Q: What does DFT (PBEsol) give for InPO4 (space group I-4)?
A: The lowest optical phonon at the zone centre (negative if imaginary) is 99.64 cm⁻¹.